Simulation summary

When IrPtCo₆Si₄ (Pm) is calculated with r²SCAN (remark: doubtful: it includes the strain energy of another functional's geometry), the energy of mixing ΔE_mix (reference states: IrCo₃Si₂ and PtCo₃Si₂, both in space group Pmc21) is 1.485 meV per atom.